Formula & Space group & System & Method & a-axis lattice constant [Å] & Unit-cell edge length c [Å] & Mean distance between the dopant and the closest atom [Å] & ΔV$_{atom}$/V$_{atom}$ [%] \\
\hline
YScCu$_2$O$_4$ & P$\bar{3}$m1, No. 164 & S dopant on an O site (site 2 of 2), 1 in 16 & DFT (r2SCAN) & 3.410 & 11.52 & 1.988 & 3.275 \\